Calculations on the (010) surface of ordered Ge₀.₅Si₀.₅O₂ (P2₁/c) (thickness t = 4.3 Å) with DFT (PBE) yield a CBM depth below vacuum of 5.61 eV.

Calculations on a sheet of Hf4SeS3Te4 with HSE06 hybrid DFT (remark: doubtful) yield a CBM depth below vacuum of 4.65 eV.

Calculations on a sheet of Bi2Sb2Se3Te3 (Cm) (1 layer) with PBE+D3 (remark: doubtful) yield a CBM depth below vacuum of 4.55 eV.

Calculations on a film, in (110) orientation, of Ge₂N₂O (ca. 9 Å thick, outermost nitrogen exchanged for arsenic) with DFT (PBE) yield a CBM depth below vacuum of 4.95 eV.

Calculations on the (101̄0) surface of 2H-SiC (P6₃mc) (10.7 Å thick hydrogen-passivated film) with PBE0@PBE yield a CBM depth below vacuum of 1.56 eV.

Calculations on the (100) surface of ordered Ga₀.₂Al₀.₈P (Imm2) (thickness t = 7.8 Å) with HSE06@PBE yield a CBM depth below vacuum of 3.98 eV.

Calculations on the (001) surface of cotunnite-type ThS₂ (thickness t = 12.8 Å) with DFT (PBEsol) yield a CBM depth below vacuum of 3.68 eV.

Experiment gives AlAs (F-43m) an electron affinity of 3.5 eV (300 K). Calculations on the (110) surface of zinc-blende AlAs (F-43m) (10.0 Å film) with r2SCAN meta-GGA yield a CBM depth below vacuum of 4.45 eV.

Calculations on the (010) surface of ordered Sn₀.₅Ge₀.₅O₂ (P2₁/c) (thickness t = 5.0 Å) with PBE0@PBE yield a CBM depth below vacuum of 5.88 eV.

Calculations on the (001) surface of alpha-cristobalite GeO₂ (P4₁2₁2) (thickness t = 9.0 Å) with r2SCAN meta-GGA yield a CBM depth below vacuum of 5.62 eV.

Calculations on the (0001) surface of InGaO₃ (R3̄) (thickness t = 19.1 Å) with PBE+D3(BJ) yield a CBM depth below vacuum of 4.67 eV.

With DFT (PBEsol), we obtain for a sheet of MgGe3O4 (remark: doubtful) a CBM depth below vacuum of 3.31 eV.

With DFT (PBEsol), we obtain for a sheet of GeSb2Te4 (remark: doubtful) a CBM depth below vacuum of 4.18 eV.

With PBE0@PBE, we obtain for the (110) surface of MgTe (Fm3̄m) (thickness t = 8.4 Å) a CBM depth below vacuum of 3.42 eV.

With DFT (PBEsol), we obtain for the (010) surface of In₃AsSb₂ (Imm2) (thickness t = 20.3 Å) a CBM depth below vacuum of 4.43 eV.

With rev-vdW-DF2, we obtain for a freestanding sheet of GeBiSbTe₄ (R3m) (1 monolayer) (remark: doubtful) a CBM depth below vacuum of 5.01 eV.

Calculations on the (110) surface of BiTaO₄ (I4₁/amd) (thickness t = 10.5 Å) with DFT (PBE) yield a CBM depth below vacuum of 4.23 eV.

With DFT (PBE), we obtain for the (010) surface of MgZnO2 (Cm) (6.6 Å film) a CBM depth below vacuum of 3.63 eV.

With DFT (PBE), we obtain for the (112̄0) surface of Si₂CGe (R3m) (thickness t = 3.4 Å) a CBM depth below vacuum of 4.19 eV.

Measurements on SiO2 (amorphous) find an electron affinity of 0.9 eV (300 K, approximate). With HSE06@PBE, we obtain for the (10-10) surface of alpha-quartz SiO2 (P3121) (7.2 Å film) a CBM depth below vacuum of 4.92 eV.

With HSE06@PBE, we obtain for the (100) surface of ordered GaP₀.₄As₀.₆ (Imm2) (thickness t = 7.9 Å) a CBM depth below vacuum of 3.75 eV.

Calculations on the (11-20) surface of 2H-CuInO2 (P63/mmc) (8.4 Å film) with LDA+U yield a CBM depth below vacuum of 4.83 eV.

With DFT-LDA, we obtain for the (11-20) surface of MgCd2PAs (P3m1) (4.2 Å film) a CBM depth below vacuum of 4.18 eV.

Calculations on a freestanding sheet of ZrS₂ (P3̄m1) (2 monolayers) with r2SCAN meta-GGA yield a CBM depth below vacuum of 5.37 eV.